Computed values

Crystal, Symmetry, Case, Method, Remark, Result
Ge2H4O2SSe, Pc, -, r2SCAN+D3(BJ), -, mean electron effective mass 0.76 m_e
LiLa2FeO6, R-3, -1% biaxial strain in the (11-20) plane, HSE06 hybrid DFT, not the ground state, volume 11 Å³/atom
TaPd, P4/nmm, (001) plane strained biaxially by -1.5%, OFR2, -, volume 16 Å³/atom
BiSbTe3, R3m, -, MS-PBEl, doubtful: it relaxed to a cell whose proportions differ from the given one's by over 8%, formation energy 0.0 eV/atom